Computed values

crystal	space group	theory	K_0 [GPa]
Ge9O3N10	P21/m	r2SCAN	104
LaFe6Pt2InSb24	R-3	r2SCAN	95